diamond cubic Si (space group Fd-3m), B on Si's site next to interstitial Fe, in its lowest form at each charge | HSE06 (remark: a charge isn't stable at this strain) | transition level above the valence band top at -2% biaxial strain in the (001) plane in the most favourable orientation (+1/0) -0.046 eV | transition level above the valence band top at +2% biaxial strain in the (001) plane in the most favourable orientation (+1/0) -0.036 eV